With HSE06 hybrid DFT, we obtain for Na2CuVF7 [Pnma] a calculated VBM–CBM gap of 3.0 eV.
Calculations on Na4CeNp3N8 [R-3m] with HSE06 hybrid DFT yield a calculated VBM–CBM gap of 0.9 eV.
With HSE06 hybrid DFT, we obtain for Ti5S8 [Pm] a calculated VBM–CBM gap of 0.0 eV.
Calculations on Ru2MnSb [Fm-3m] with r2SCAN meta-GGA yield a calculated VBM–CBM gap of 0.0 eV.
Calculations on monoclinic Cu₄P₃O₁₂ [C2/c] with HSE06 hybrid DFT yield a calculated VBM–CBM gap of 0.0 eV.
Calculations on spinel Sc₂CdS₄ with HSE06 hybrid DFT yield a calculated VBM–CBM gap of 2.0 eV. In experiments on Sc2CdS4 (Fd-3m), the band gap is 2.3 eV (spinel).
With HSE06 hybrid DFT, we obtain for trigonal NaCsTeCl₆ [P312] a calculated VBM–CBM gap of 3.9 eV.
Calculations on triclinic PbRuF₆ (lead ruthenium fluoride) [P1̄] with HSE06 hybrid DFT yield a calculated VBM–CBM gap of 2.2 eV.
With r2SCAN meta-GGA, we obtain for orthorhombic NbYSrBaO₆ [P222] a calculated VBM–CBM gap of 3.6 eV.
With HSE06 hybrid DFT, we obtain for Ca2Ga2SiO6(OH)2 [I-42m] a calculated VBM–CBM gap of 5.5 eV.
With r2SCAN meta-GGA, we obtain for orthorhombic Ti₄Mn₂Ge₅ (titanium manganese germanide) [Ibam] a calculated VBM–CBM gap of 0.0 eV.
Calculations on hexagonal Ca₇H₁₂I₂ [P6̄] with HSE06 hybrid DFT yield a calculated VBM–CBM gap of 4.2 eV.
With r2SCAN meta-GGA, we obtain for orthorhombic Mn₂Au₃Zn intermetallic [Cmmm] a calculated VBM–CBM gap of 0.0 eV.
With r2SCAN meta-GGA, we obtain for tetragonal LaPd₄In₂ intermetallic [I4/mmm] a calculated VBM–CBM gap of 0.0 eV.
With r2SCAN meta-GGA, we obtain for hexagonal Nb₄C₃As [P6₃/mmc] a calculated VBM–CBM gap of 0.0 eV.
With r2SCAN meta-GGA, we obtain for monoclinic CaAuSi (calcium gold silicide) [C2/m] a calculated VBM–CBM gap of 0.0 eV.